{"formula": "Al(N(CH3)2)2(EtCp) adsorbed on Al/Co-terminated CoAl(110)", "xc": "optB88-vdW//rev-vdW-DF2", "remark": "the same calculation in rev-vdW-DF2 missed its lab check on binding energies", "harmonic free energy of adsorption at 10 Pa (200 °C) [eV]": -1.52, "harmonic free energy of adsorption at 10 Pa (300 °C) [eV]": -1.16, "harmonic free energy of adsorption at 10 Pa (400 °C) [eV]": -0.80}
{"formula": "cyclo[C(CHCH3)CHCHCHCH] adsorbed on Ni/Si-terminated NiSi(111)", "xc": "r2SCAN+rVV10//rev-vdW-DF2", "remark": "the same calculation in rev-vdW-DF2 missed its lab check on binding energies", "harmonic free energy of adsorption at 10 Pa (200 °C) [eV]": -1.24, "harmonic free energy of adsorption at 10 Pa (300 °C) [eV]": -0.94, "harmonic free energy of adsorption at 10 Pa (400 °C) [eV]": -0.64}
{"formula": "N(CH3)3 on W(110)", "xc": "r2SCAN+rVV10//rev-vdW-DF2", "remark": "the same calculation in rev-vdW-DF2 missed its lab check on binding energies", "harmonic free energy of adsorption at 10 Pa (200 °C) [eV]": -0.14, "harmonic free energy of adsorption at 10 Pa (300 °C) [eV]": 0.12, "harmonic free energy of adsorption at 10 Pa (400 °C) [eV]": 0.37}
{"formula": "CH3NH2 on Ir(111)", "xc": "rev-vdW-DF2", "remark": "this method missed its lab check on binding energies", "harmonic free energy of adsorption at 10 Pa (200 °C) [eV]": -0.23, "harmonic free energy of adsorption at 10 Pa (300 °C) [eV]": 0.02, "harmonic free energy of adsorption at 10 Pa (400 °C) [eV]": 0.27}
{"formula": "Br adatom on the Si-terminated (110) surface of Mo5Si3", "xc": "optB88-vdW//rev-vdW-DF2", "remark": "the same calculation in rev-vdW-DF2 missed its lab check on binding energies", "harmonic free energy of adsorption at 10 Pa (200 °C) [eV]": -2.46, "harmonic free energy of adsorption at 10 Pa (300 °C) [eV]": -2.25, "harmonic free energy of adsorption at 10 Pa (400 °C) [eV]": -2.05}
{"formula": "NHNH adsorbed on Cu(111)", "xc": "r2SCAN+rVV10//rev-vdW-DF2", "remark": "the same calculation in rev-vdW-DF2 missed its lab check on binding energies", "harmonic free energy of adsorption at 10 Pa (200 °C) [eV]": -0.10, "harmonic free energy of adsorption at 10 Pa (300 °C) [eV]": 0.15, "harmonic free energy of adsorption at 10 Pa (400 °C) [eV]": 0.39}
{"formula": "SiH3F adsorbed on Ni-terminated δ-Ni2Si(100) (axes b < a < c)", "xc": "RPBE//rev-vdW-DF2", "remark": "the same calculation in rev-vdW-DF2 missed its lab check on binding energies", "harmonic free energy of adsorption at 10 Pa (200 °C) [eV]": 0.00, "harmonic free energy of adsorption at 10 Pa (300 °C) [eV]": 0.25, "harmonic free energy of adsorption at 10 Pa (400 °C) [eV]": 0.49}
{"formula": "Al(C2H5)2(CH3) adsorbed on Al-terminated Al3Ti(110)", "xc": "rev-vdW-DF2", "remark": "this method missed its lab check on binding energies; some starts fell apart, so it may be short-lived", "harmonic free energy of adsorption at 10 Pa (200 °C) [eV]": 0.38, "harmonic free energy of adsorption at 10 Pa (300 °C) [eV]": 0.68, "harmonic free energy of adsorption at 10 Pa (400 °C) [eV]": 0.98}